## trigonal H2AsPZrO6 (P3, #143)
DFT (r2SCAN) results
remark: doubtful: it includes the strain energy of another functional's geometry
enthalpy of mixing ΔH_mix from the P-3 end members H2P2ZrO6 and H2As2ZrO6: 3.305 meV/atom